Compound	Symmetry	Theory	Result
HgAl2S4	Fd-3m	r²SCAN	effective mass of electrons 0.17 mₑ
ScRhPtAl	F4̄3m, No. 216	r²SCAN	volume-normalised absorption cross-section of a small spherical particle in water over 400–700 nm 20 μm²/μm³; volume-normalised absorption cross-section of a small spherical particle in water over 700–1350 nm 7.3 μm²/μm³
LaNpN₂Te	Cmcm, No. 63	r²SCAN	b-axis hole effective mass 1.5 mₑ; effective mass of holes in the c direction 2.2 mₑ; m*_h,a 2.4 mₑ
AuSnF	C2, No. 5	r²SCAN	plasma energy 3.85 eV; Fermi velocity v_F (rms) 7.46 ×10⁵ m/s; ρ_0 × λ 27.5 ×10⁻¹⁶ Ω m²; lowest free-carrier plasma energy 2.76 eV; largest principal plasma frequency 4.31 eV; resistivity–mean free path product along the best axis 23.9 ×10⁻¹⁶ Ω m²
BaPdP₂	Amm2, No. 38	r2SCAN+rVV10	formation energy per atom -0.88 eV atom⁻¹
cubic GaV₄Se₈	-	r²SCAN	imaginary part of the interband dielectric function at 0.5 eV 3.2; imaginary part of the interband dielectric function at 0.75 eV 1.5; imaginary part of the interband dielectric function at 1 eV 4.4; imaginary part of the interband dielectric function at 1.25 eV 8.0; imaginary part of the interband dielectric function at 1.5 eV 3.3; imaginary part of the interband dielectric function at 2 eV 9.7
SrLa₂Fe₂O₇	I4mm, No. 107	r2SCAN+U	modulus of rigidity (G) 83.0 GPa; Young's modulus E 212 GPa; Poisson's ratio (μ) 0.28; density 6.29 g/cc; B 161 GPa; universal elastic anisotropy index 0.02
Ta₂V₃Ni	R3̄m, No. 166	r²SCAN	V–V nearest-neighbor distance 2.45 Å; V–Ni nearest-neighbor distance 2.51 Å; Ta–Ni nearest-neighbor distance 2.87 Å
CsHgNbCl₆	P312, No. 149	r2SCAN+rVV10	electron effective mass m_n* (density of states) 13 mₑ; N_c at room temperature 1.2e+21 per cm³; energy difference between the first and second conduction bands 0.00 eV; effective mass of holes 14 mₑ; m_dh* 13 mₑ; effective density of states at the valence band edge at room temperature 1.2e+21 per cm³
RbNa₂HfCl₈	P2/m, No. 10	r2SCAN+rVV10	Hf–Cl nearest-neighbor distance 2.45 Å; Na–Cl nearest-neighbor distance 2.75 Å; Cl–Cl nearest-neighbor distance 2.80 Å; Rb–Cl nearest-neighbor distance 3.25 Å
La₂Ir₂Pt₂P₃	I4̄m2, No. 119	r²SCAN	Pt 5d electron count per atom (filled states) 8.8; normalized first moment of the occupied Pt 5d projected density of states about E_F -3.99 eV; P 3p electron count per atom (filled states) 3.5; normalized first moment of the occupied P 3p projected density of states about E_F -5.08 eV
ScTaNb₄	P1̄, No. 2	r²SCAN	average Bader volume per Sc atom 11.8 Å³; average Bader volume per Ta atom 20.7 Å³; average Bader volume per Nb atom 20.1 Å³